First-principles data

aqueous [Ru(SO4)2(H2O)4]²⁻, octahedral, singlet, ligand bound by 2 sulfuryl O; ligand, in any protonation state: sulfate by ωB97M-V/SMD//B3LYP-D4 with no outer waters → Wiberg bond order from Ru to the ligand's sulfuryl O 0.32, lowest Wiberg bond order from Ru to water 0.28, highest Wiberg bond order from Ru to water 0.29